DFT results

formula  system  functional  remark  result
amorphous SiO2 with 4.1 OH/nm²  reaction Ru(tmm)(CO)3 → Ru(tmm)(CO)2* + CO (Ru(tmm)(CO)3 = tricarbonyl(trimethylenemethane)ruthenium) at a full inhibitor layer of (3-aminopropyl)triethoxysilane (bound by APTES + H* → SiC7H18NO2* + C2H6O; 1.4 per nm²), less one molecule per cell,, 1.45 nm² supercell, gas pressure 10 Pa  transition-state theory on rev-vdW-DF2//r2SCAN+rVV10  not checked against measurements; one patch of a glass that a learned potential made; the slab has a lower form; with estimated vibrations  log10 of the rate constant of the reaction from the adsorbed state in s⁻¹ (250 °C) -4.6
a-Ga-Zn-O (cation ratio Ga:Zn = 2:1)  Ga atom (bonded to 4 O; 3.59 Å from the defect) at interstitial H (charge -1; as H on metal; nearest metals Ga at 1.6 Å, Zn at 1.8 Å, Ga at 2.9 Å, Ga at 3.2 Å and Zn at 3.2 Å)  LAK on r2SCAN geometries  such values missed their lab check; a learned potential made the glass; usually not the lowest form at this charge; includes a lasting rearrangement of the glass  quadrupole coupling C_Q of ⁷¹Ga -12.8 MHz
a-In-Zn-O (cation ratio In:Zn = 1:3)  O atom (neighbours Zn at 1.85 Å (which has 4 O), Zn at 1.86 Å (4 O), In at 2.02 Å (6 O); 3.45 Å from the defect) at an O vacancy (charge +2; the missing O was bonded to 4 Zn; nearest metals Zn at 2.4 Å, Zn at 2.5 Å, Zn at 2.6 Å, Zn at 2.6 Å and Zn at 3.3 Å), broadening of 1 eV, energy axis shifted so the ZnO peak matches experiment  r2SCAN with a full core hole  not checked against measurements; a learned potential made the glass; includes a lasting rearrangement of the glass  peak cross-section of the O K-edge absorption (1st of 5 peaks) 0.74 Mb; peak cross-section of the O K-edge absorption (2nd of 5 peaks) 0.75 Mb; peak cross-section of the O K-edge absorption (3rd of 5 peaks) 0.69 Mb; peak cross-section of the O K-edge absorption (4th of 5 peaks) 0.72 Mb; peak cross-section of the O K-edge absorption (5th of 5 peaks) 0.50 Mb
gas-phase dissociative ionization e⁻ + i-C3F7CN → CF3CF(CF2)CN⁺ + F + 2 e⁻  parent molecule: heptafluoroisobutyronitrile  B2GP-PLYP-D3(BJ)//ωB97X-D3(BJ)  this method's mean absolute error is over its lab check's limit  thermochemical threshold energy at 0 K 14.42 eV